First-principles data

compound & space group & system & theory & result \\
\hline
rhombohedral Sc₃N & R3̄c, No. 167 & -1.5% biaxial strain in the (10-10) plane & r2SCAN & density of states within about 0.2 eV of the Fermi level 1.125 states/eV per atom; energy relative to the unstrained cell 5.016 meV/atom; mean in-plane stress, positive in tension -2.873 GPa \\
6R-TaSe2 & R3m & -1% biaxial strain in the (0001) plane & HSE06+D3(BJ) & density of states within about 0.2 eV of the Fermi level 0.480 states/eV per atom \\
B3N2As & Fmm2 & - & r2SCAN+D4 & density of states within about 0.2 eV of the Fermi level 0.104 states/eV per atom \\
monoclinic RePtS₂Se₂ & Cm, No. 8 & on the lattice of TaPtS2Se2 & BEEF-vdW & density of states within about 0.2 eV of the Fermi level 0.684 states/eV per atom \\